{"compound": "tetragonal intermetallic TiPd₂Ag", "space_group": "P4/mmm", "method": "DFT-r2SCAN", "partial DOS of Ti 3d states at EF per eV and Ti atom": 1.29, "partial DOS of Pd 4d states at EF per eV and Pd atom": 0.18, "partial DOS of Ag 4d states at EF per eV and Ag atom": 0.035}
{"compound": "monoclinic magnesium cadmium neptunium oxide MgCd₂NpO₆", "space_group": "P2₁/c", "method": "r2SCAN+U", "average Mg Bader charge [e]": 1.77, "average Cd Bader charge [e]": 1.33, "average Np Bader charge [e]": 2.80, "average O Bader charge [e]": -1.20}
{"compound": "trigonal cesium lithium plutonium bromide Cs₃LiPu₂Br₉", "space_group": "P3̄m1", "method": "r2SCAN+U", "net magnetization [μB per atom]": 0.73}
{"compound": "Sr2Rh3IrGe4", "space_group": "P-4m2", "method": "DFT-r2SCAN", "Ge 4p orbital occupancy per atom": 3.0, "normalized first moment of the occupied Ge 4p projected density of states about EF [eV]": -3.63}
{"compound": "CrF5", "space_group": "P21", "method": "r2SCAN+U+rVV10", "Cr 3d orbital occupancy per atom": 3.6, "mean energy of the filled chromium 3d states measured from the valence band edge [eV]": -4.50, "F 2p orbital occupancy per atom": 5.4, "mean energy of the filled fluorine 2p states measured from the valence band edge [eV]": -3.15}
{"compound": "orthorhombic MnFe(PO₄)₂", "space_group": "Pmc2₁", "method": "r2SCAN+U", "E_f [eV per atom]": -2.26}
{"compound": "trigonal EuNiIO₆", "space_group": "P312", "method": "DFT-r2SCAN", "ε2^inter(0.5 eV)": 6.9, "ε2^inter(0.75 eV)": 1.3, "ε2^inter(1 eV)": 0.29, "ε2^inter(1.25 eV)": 0.68, "ε2^inter(1.5 eV)": 0.68, "ε2^inter(2 eV)": 0.30}
{"compound": "monoclinic potassium aluminum vanadium oxide KAl₂VO₆", "space_group": "C2/c", "method": "DFT-r2SCAN", "electron density-of-states effective mass [m_0]": 8.8, "CB effective density of states at 300 K [per cm³]": 6.6e+20, "E_CB2 − E_CB1 [eV]": 0.00, "hole effective mass mp* [m_0]": 13, "density-of-states mass md* for holes [m_0]": 13, "effective valence band density of states (300 K) [per cm³]": 1.2e+21}